Compound; Symmetry; Method; Result
La8RhIn2; C2/m, No. 12; r²SCAN; second-order elastic constant C46 1.8 GPa
Ti6PtGa5; Immm, No. 71; r²SCAN; "second-order elastic constant C11 190 GPa; second-order elastic constant C12 110 GPa; second-order elastic constant C13 98.4 GPa; second-order elastic constant C22 202 GPa; second-order elastic constant C23 100 GPa; second-order elastic constant C33 193 GPa"
NiInGaO4; Imma; r2SCAN+U; "second-order elastic constant C44 90.1 GPa; second-order elastic constant C55 83.4 GPa; second-order elastic constant C66 65.5 GPa"
MgIrIn4; I4/mcm; r²SCAN; "second-order elastic constant C11 118 GPa; second-order elastic constant C12 51.5 GPa; second-order elastic constant C13 58.1 GPa; second-order elastic constant C33 134 GPa; second-order elastic constant C44 18.0 GPa; second-order elastic constant C66 35.8 GPa"
TaRhAu; Imm2, No. 44; r²SCAN; "second-order elastic constant C11 251 GPa; second-order elastic constant C12 252 GPa; second-order elastic constant C13 140 GPa; second-order elastic constant C22 316 GPa; second-order elastic constant C23 177 GPa; second-order elastic constant C33 341 GPa"
AsPO4; Pnma; r2SCAN+rVV10; "second-order elastic constant C44 30.9 GPa; second-order elastic constant C55 29.1 GPa; second-order elastic constant C66 17.7 GPa"
Y2RhPtIn4; Amm2, No. 38; r²SCAN; "second-order elastic constant C11 117 GPa; second-order elastic constant C12 96.9 GPa; second-order elastic constant C13 72.6 GPa; second-order elastic constant C22 143 GPa; second-order elastic constant C23 73.5 GPa; second-order elastic constant C33 143 GPa"
Ba3Sb2O7; I4/mmm, No. 139; r²SCAN; "second-order elastic constant C11 202 GPa; second-order elastic constant C12 65.4 GPa; second-order elastic constant C13 71.9 GPa; second-order elastic constant C33 198 GPa; second-order elastic constant C44 47.8 GPa; second-order elastic constant C66 56.4 GPa"
TaBSe; R-3m; r2SCAN+rVV10; "second-order elastic constant C11 293 GPa; second-order elastic constant C12 65.9 GPa; second-order elastic constant C13 18.0 GPa; second-order elastic constant C33 78.4 GPa; second-order elastic constant C44 20.8 GPa; second-order elastic constant C14 1.4 GPa"
CsLa(SO4)2; P21/c; r²SCAN; second-order elastic constant C46 -2.2 GPa
Cu5Si; Cm, No. 8; r²SCAN; second-order elastic constant C46 -0.1 GPa
C7H7LiO4; P21/c, No. 14; r2SCAN+rVV10; second-order elastic constant C46 3.4 GPa